DFT results

Q: What does SOGGA give for the (10-11) surface of CaSn2Bi2 (R-3m) (7.7 Å film)?
A: The WF is 4.09 eV.

Q: What does DFT (PBEsol) give for a neutral F interstitial in CaInVF6 (P312) (27-atom cell)?
A: The largest displacement of a host atom is 0.703 Å.

Q: What does DFT (PBEsol) give for In2STe (Pmn21)?
A: The volume per atom is 27.4 Å³/atom.

Task: estimate the DFT (r2SCAN) result for a Ga-on-Al substitution (11-fold site) in Al3Ir (P63/mmc) (with 16.7% gallium).
Answer: a-axis length 4.271 Å, c 7.766 Å, average distance from the impurity site to the 11 nearest atoms 2.758 Å and ΔV_atom/V_atom 0.272 %